DFT results

RPBE//r²SCAN+rVV10 gives the reaction SiHCl3(g) → SiCl3* + H* (dissociative adsorption) at the two atoms of the upper terrace's last dimer (bare Si and bare Si) on H-covered Si(001)-(2×1) with rebonded SB step edges, apart from the reacting sites (slab model with a 4.73 nm² lateral cell) (remark: not checked against measurements) an energy of adsorption before reaction, with negative values for bound states of 0.25 eV and a reaction energy relative to the separated reactants of -1.65 eV.

RPBE//r²SCAN+rVV10 gives the etch step (*N)2(*NH)Si(NH2) + COF2(g) → (*N)2(*NH)SiF + NH2(COF)(g) (COF2 replacing NH2) on β-Si3N4(0001) surface with 6.0 NH2 and 6.0 NH groups per nm² (periodic surface cell, 1.50 nm² in area) (remark: not checked against measurements) an energy of adsorption before the reaction step (negative if bound) of 0.11 eV, a reaction energy at infinite separation of both reactants and products of -1.73 eV, a ΔE from separated reactants to adsorbed products, prior to desorption of -1.85 eV and a desorption energy of the product molecule of 0.12 eV.

rev-vdW-DF2//r²SCAN+rVV10 gives the reaction SiH2Cl2(g) → SiHCl2* + H* (dissociative adsorption) at the two atoms of one dimer (bare Ge and bare Ge) on clean Si(001)-2×1 with its top two layers of Ge (slab model with a 2.36 nm² lateral cell) (remark: not checked against measurements) an energy of adsorption before reaction, with negative values for bound states of -0.42 eV and a reaction energy relative to the separated reactants of -1.33 eV.

RPBE//r²SCAN+rVV10 predicts that the etch step HF(g) → F (on 1 In and 1 Zn) + H (on 1 O) (HF splitting its H-F bond, starting over In and O) on bare amorphous InGaZnO4 (1.16 nm² cell) (remark: not checked against measurements; one patch of a glass that a learned potential made) has an energy of adsorption before the reaction step (negative if bound) of -0.36 eV and a reaction energy from the separated reactants to the product of -0.97 eV.

HSE06-D3(BJ)//r²SCAN+rVV10 with a ωB97M-V cluster correction predicts that the reaction NH2* + aniline → NHPh* + NH3 (surface group's replacement) on α-cristobalite SiO2(101) with 4.9 NH2 per nm² (1.63 nm² cell) (remark: not checked against measurements; the surface is metastable, as it has a lower form) has an energy change on reactant adsorption (adsorbed minus separated) of -0.76 eV, an energy of reaction ΔEr (reactants and products both separated) of -0.31 eV, a reaction energy ΔEr before product desorption, referenced to the separated reactants of -0.74 eV and a desorption energy of the gaseous byproduct of 0.43 eV.

rev-vdW-DF2//r²SCAN+rVV10 gives the reaction Si-H* + SiMe3(NMe2) → Si-SiMe3* + HNMe2 (ligand exchange on a hydrogen-ended surface) on 4H-SiC(0001), with one H on each top Si atom (0.98 nm² cell) (remark: not checked against measurements; on the hexagonally stacked one of this polytype's two terraces) an energy of adsorption before reaction, with negative values for bound states of -0.41 eV, an E_rxn (separated products vs. separated reactants) of 0.76 eV, an energy of the adsorbed products relative to the separated reactants, before desorption of 0.47 eV and a desorption energy E_des (gaseous product) of 0.29 eV.

r²SCAN+rVV10 gives the reaction GeH3(g) + H* → GeH4(g) (abstraction by a radical) at a surface Ge atom on H-covered Ge(111) (1.25 nm² cell) (remark: not checked against measurements) an energy of adsorption before reaction, with negative values for bound states of -0.16 eV, an E_rxn (separated products vs. separated reactants) of -0.58 eV, an energy of the adsorbed products relative to the separated reactants, before desorption of -0.72 eV and a desorption energy E_des (gaseous product) of 0.13 eV.

rev-vdW-DF2//r²SCAN+rVV10 gives the reaction BCl3 → BCl2* + Cl* (dissociative adsorption) on adsorbate-free Mo(110) (slab model with a 1.12 nm² lateral cell) (remark: not checked against measurements) an energy of adsorption before reaction, with negative values for bound states of -2.15 eV, a reaction energy relative to the separated reactants of -3.03 eV and a ΔE_rxn from the separated reactants to the product, at the most favourable site found of -3.19 eV.

HSE06-D3(BJ)//r²SCAN+rVV10 gives the reaction O-H* + In(NMe2)3 → O-In(NMe2)2* + HNMe2 (first ligand exchange) on hydroxylated wurtzite ZnO(0001), with 5.6 bridging OH per nm² (1.08 nm² cell) (remark: not checked against measurements; the polar slab has an unscreened field) an energy of adsorption before reaction, with negative values for bound states of -3.15 eV, an E_rxn (separated products vs. separated reactants) of -2.52 eV, an energy of the adsorbed products relative to the separated reactants, before desorption of -3.09 eV and a desorption energy E_des (gaseous product) of 0.58 eV.

rev-vdW-DF2//r²SCAN+rVV10 gives the reaction Ru(chd)(CO)3 → Ru(chd)(CO)2* + CO (neutral ligand's displacement; chd = 1,3-cyclohexadiene) on monoclinic HfO2(-111) ALD starting surface with 2.3 terminal hydroxyls and 2.3 bridging hydroxyls (OH) per nm² (slab model with a 1.31 nm² lateral cell) (remark: not checked against measurements) an energy of adsorption before reaction, with negative values for bound states of -0.74 eV, an E_rxn (separated products vs. separated reactants) of 0.52 eV, an E_rxn at the most stable site found (separated products vs. separated reactants) of 0.45 eV, an energy of the adsorbed products relative to the separated reactants, before desorption of 0.30 eV and a desorption energy E_des (gaseous product) of 0.22 eV.

rev-vdW-DF2//r²SCAN+rVV10 gives the ligand transfer F* + Si(CH3)4 → CH3* + SiF(CH3)3, which hands CH3 to a top Al atom (originally bonded to 6 F) on 6-coordinate surface site on α-AlF3(01-12) (periodic surface cell, 1.92 nm² in area) (remark: not checked against measurements) an energy of adsorption before the reaction step (negative if bound) of -0.74 eV, a ΔE from separated reactants to adsorbed products, prior to desorption of 0.38 eV and an energy of the separated products relative to the separated reactants, in the most stable surface configuration found of 0.42 eV.

RPBE//r²SCAN+rVV10 predicts that the reaction BH3(g) → BH2* + H* (dissociative adsorption) at the two atoms of one dimer (bare Si and bare Si) on clean silicon (001) 2×1 surface with one tin atom just beneath the site (slab model with a 2.36 nm² lateral cell) (remark: not checked against measurements) has an energy of adsorption before reaction, with negative values for bound states of -1.62 eV and a reaction energy relative to the separated reactants of -1.59 eV.